Computed values

La-Ni-Sn compound LaNiSn in Pnma
functional: r²SCAN
total magnetic moment per atom: 0.0 Bohr magnetons per atom

barium manganese tantalum oxide Ba₈Mn₃Ta₄O₂₄ in P3̄m1
functional: r2SCAN+U
total magnetic moment per atom: 0.0 Bohr magnetons per atom

yttrium aluminum boride YAlB₄ in Pbam
functional: r²SCAN
total magnetic moment per atom: 0.0 Bohr magnetons per atom

SrBr₂ (strontium bromide) in Pbca
functional: r²SCAN
total magnetic moment per atom: 0.0 Bohr magnetons per atom

Ga₃In₂Cu₃P₂S₆ in I4̄2m
functional: r2SCAN+rVV10
total magnetic moment per atom: 0.0 Bohr magnetons per atom

NH₄Mo₂F₁₃ in P1
functional: r2SCAN+rVV10
total magnetic moment per atom: 0.0 Bohr magnetons per atom

YGa2 in P6/mmm
functional: r²SCAN
total magnetic moment per atom: 0.0 Bohr magnetons per atom

scandium indium sulfide ScIn₃S₆ in C2/c
functional: r2SCAN+rVV10
total magnetic moment per atom: 0.0 Bohr magnetons per atom

palladium arsenide Pd₅As₃ in Pmc2₁
functional: r2SCAN+rVV10
total magnetic moment per atom: 0.0 Bohr magnetons per atom

yttrium manganese oxide Y₂Mn₂O₅ in P3̄m1
functional: r2SCAN+U
total magnetic moment per atom: 0.0 Bohr magnetons per atom

radium bismuth oxide Ra₆Bi₂O₁₁ in C2/c
functional: r²SCAN
total magnetic moment per atom: 0.0 Bohr magnetons per atom

Fe-Co-Cu-Al compound Fe₃CoCuAl₅ in Pm
functional: r²SCAN
remark: the magnetic order is undecided
total magnetic moment per atom: 0.1 Bohr magnetons per atom